Computed values

optPBE-vdW run on Re₂TaAl₅Ti (Cm) (remark: doubtful: it includes the strain energy of another functional's geometry) finished: formation energy per atom = -0.2 eV per atom
PET-MAD-S 1.6 (machine-learned potential) run on Mo₂VTiN₄ (P3m1) finished: elastic stiffness coefficient c44 = 232.6 GPa, Poisson's ratio ν_H in the Hill approximation = 0.243, v_L (polycrystal) = 8.427 km/s, shear sound speed (polycrystalline) = 4.910 km/s, θ_D from elastic constants = 762.6 K
DFT (PBEsol) run on Sn₂Ba (P6/mmm) finished: formation energy per atom = -0.6 eV per atom
r2SCAN+D3(BJ) run on Ti₁₀B₅CSi₄ (Pm), -0.5% strain applied along the [100] axis finished: density of states within about 0.4 eV of the Fermi energy = 0.435 states/eV per atom, elastic strain energy = 0.217 meV atom⁻¹, σ_uniaxial (tensile > 0) = -0.809 GPa
mBJ run on In₄BaO₇ (Pmmn) (remark: doubtful) finished: harmonic mean of the directional hole effective masses = 3.506 m_0
DFT-LDA run on Ta₃TiSi₂C₆ (P3m1) (remark: doubtful: it includes the strain energy of another functional's geometry) finished: formation energy per atom = 0.0 eV per atom
DFT (PBEsol) run on CsCdInCl6 (P312) (remark: doubtful) finished: harmonic mean of the directional hole effective masses = 7.396 m_0
r2SCAN meta-GGA run on CaMgGe (P-62m) finished: photon energy at which the absorption coefficient reaches 10 μm⁻¹ = 1.560 eV, optical reflectivity at a wavelength of 589 nm = 58.03 %, refractive index at 589 nm = 4.733, k (589 nm) = 3.499, refractive index at 193 nm = 0.934, k (193 nm) = 1.880
MS-PBEl run on PdRuTi₆ (Pm3̄) finished: density of states within about 0.2 eV of the Fermi energy = 1.340 states/eV per atom
r2SCAN meta-GGA run on SnPtCd₂ (Cmc2₁) finished: density of states within about 0.2 eV of the Fermi energy = 0.340 states/eV per atom
OFR2 run on LuHO₂ (P2₁/m) finished: calculated direct band gap = 3.857 eV
DFT (PBEsol) run on AlLiRb₂H₆ (Fm3̄m) finished: electron effective mass m* = 0.46 m_0
r2SCAN meta-GGA run on RuPdPt6Ge4 (Pm) (remark: doubtful: it includes the strain energy of another functional's geometry) finished: formation energy per atom = -0.3 eV per atom
N12 run on BaSb₂O₆ (barium antimonate) (C2/c) finished: harmonic mean of the directional hole effective masses = 2.248 m_0
r2SCAN meta-GGA run on AgNi8In3 (R3m), on the lattice of AgCu8In3 finished: density of states within about 0.4 eV of the Fermi energy = 1.075 states/eV per atom, spin polarization P close to the Fermi level = -40.60 %, maximum local spin moment = 0.416 μB
DFT (PBEsol) run on Mo₆HfP₄ (P6̄m2) finished: elastic stiffness coefficient c33 = 341.1 GPa, elastic stiffness coefficient c44 = 114.8 GPa, Poisson's ratio ν_H in the Hill approximation = 0.364, v_L (polycrystal) = 6.162 km/s, shear sound speed (polycrystalline) = 2.853 km/s, θ_D from elastic constants = 392.5 K
rigid-ion Morse (force field) run on NiTiO₃ (nickel titanate) (Pnma) finished: bulk modulus B_0 = 189 GPa
r2SCAN meta-GGA run on GaAlNb₆ (P4̄m2) finished: density ρ = 7.864 g/cm3, average nearest-neighbor distance ⟨d_NN⟩ = 2.644 Å, lattice parameter a = 5.178 Å, c = 10.30 Å, average distance from the Nb site to its first coordination shell = 2.998 Å
DD-RSH-CAM run on C10H10Cl2HgN6O2 (P-1), at 3 GPa finished: calculated direct band gap = 4.867 eV
r2SCAN+rVV10 run on NiCoCr₆Nb₂Zr₂ (P2/m) finished: density of states within about 0.4 eV of the Fermi energy = 1.192 states/eV per atom
HSE03 run on Tl₄SSe (C2/m), -2.4% (010) biaxial strain finished: density of states within about 0.2 eV of the Fermi energy = 0.055 states/eV per atom
DFT (PBEsol) run on SnPb₃Cd₂S₆ (P3m1) finished: formation energy per atom = -0.5 eV per atom
r2SCAN meta-GGA run on BiRu₂O₆ (P3̄1m), biaxially strained by +3% in the (0001) plane, cell otherwise fixed finished: calculated E_gap = 0.0 eV
rSCAN run on hexagonal beryllium nitride, +1.5% (0001) biaxial strain finished: electron effective mass m* = 0.35 m_0
HSE06 hybrid DFT run on NiPd2Fe (P4/mmm), +2% biaxial strain in the (001) plane finished: net magnetization = 1.3 μ_B/atom
MACE-MPA-0 (machine-learned potential) run on In₂CuNi₂ (P3̄m1), -1.5% (0001) biaxial strain finished: cell volume per atom = 16 Å^3/atom
GAM run on LaMoN3 (P21/m), -1% biaxial strain in the (001) plane (remark: doubtful) finished: harmonic mean of the directional hole effective masses = 1.606 m_0
r2SCAN meta-GGA run on PbMoF6 (I4/m) finished: formation energy per atom = -2.6 eV per atom
MACE-MPA-0 (machine-learned potential) run on Al₄CoFe₃ (P4/mmm), at 8 gigapascals finished: cell volume per atom = 11 Å^3/atom
rVV10 run on PbIn₂Cl₂Br₂ (C2/m) finished: harmonic mean of the directional hole effective masses = 0.718 m_0, isotropic shear modulus μ (Hill approximation) = 4.68 GPa, E_Hill = 13.05 GPa, Poisson's ratio ν_H in the Hill approximation = 0.395, v_L (polycrystal) = 2.388 km/s
DFT (PBEsol) run on SnPtU (P6̄2m), +1% strain applied along the [11̄00] axis finished: ⟨ε_⊥⟩ = -0.366 %
rev-vdW-DF2 run on Ga5Al3TeSe7 (P3m1), at 6 GPa (remark: doubtful: the gap is so narrow that the bands may be crossed or inverted) finished: calculated E_gap = 0.1 eV